tetragonal Ir5 Ru4 V4 [I4/m, tetragonal] by DFT-r2SCAN -> lattice parameter a 9.695 Å, c 3.790 Å, theoretical density 14.63 g/cm^3, mean nearest-neighbour distance 2.632 Å, shortest interatomic distance d_min 2.622 Å
triclinic Pt3 S2 Se8 Ta2 [P-1, triclinic], tantalum-site antimony, 1 in 4 by optB88-vdW -> density of electronic states g(E) within roughly 0.4 eV on either side of the Fermi level 0.229 states/eV per atom
TaMo3Se6Te2 [Cm] by HSE06+D3(BJ) -> theoretical band-gap energy 0.00 eV
orthorhombic Nb2 Si6 W1 [C222, orthorhombic] by MACE-MPA-0 (machine-learned potential) -> shear modulus (VRH average) 153.3 GPa, Hill Young's modulus EH 380.7 GPa, Poisson's ratio (Hill) 0.242
orthorhombic Nb3 Ta4 W3 [Amm2, orthorhombic] by DFT-HSE06 -> cell volume per atom 17.2 Å3/atom
(001)-oriented triclinic Ca2 Mo1 N3 surface [P-1, triclinic], 11.8 Å film by DFT-HSE06 -> E_vac − E_CBM 2.47 eV
hexagonal In7 Sn3 [P63mc, hexagonal], indium-site gallium (6-fold site), 1 in 28 by DFT-HSE06 -> energy of substitution -0.05 eV
tetragonal Mg1 Sc1 Zr1 [P4/nmm, tetragonal], neutral oxygen in an interstitial position, 24-atom cell by DFT-r2SCAN -> density of electronic states g(E) within roughly 0.4 eV on either side of the Fermi level 0.841 states/eV per atom
Mg3Si2 [P4/mbm] by DFT-r2SCAN -> density of electronic states g(E) within roughly 0.4 eV on either side of the Fermi level 0.265 states/eV per atom
tetragonal Ca3 Mg4 Sr1 [P4/mmm, tetragonal] by DFT-HSE06 (remark: doubtful: it includes the strain energy of another functional's geometry) -> E_form -0.06 eV/atom
tetragonal B1 Cu1 S2 [I-42d, tetragonal] by MACE-MPA-0 (machine-learned potential) -> cell volume per atom 14.3 Å3/atom
Bi1 I1 Sr2, (11-20) thin film, about 10 Å thick (on the ordered crystal's own axes) by DFT-r2SCAN -> E_vac − E_VBM 3.75 eV
(11-20)-oriented rhombohedral Br2 Ca1 Hg1 surface [R-3m, rhombohedral], 6.2 Å film by MVS -> theoretical band-gap energy 3.46 eV
Mg3SnSe4 [I-42m], (100) surface, 12.3 Å film by DFT-HSE06 (remark: doubtful: it includes the strain energy of another functional's geometry) -> surface energy γ 0.72 J m⁻²
hexagonal Ba1 Sn3 [P63/mmc, hexagonal] by DFT-PBEsol (remark: doubtful) -> density of electronic states g(E) within roughly 0.2 eV on either side of the Fermi level 0.447 states/eV per atom
monoclinic Al2 In4 N1 P5 [Pm, monoclinic], aluminum-site silicon (site 2 of 2), 1 in 4 by DFT (LDA) (remark: doubtful: it includes the strain energy of another functional's geometry) -> energy of substitution 1.33 eV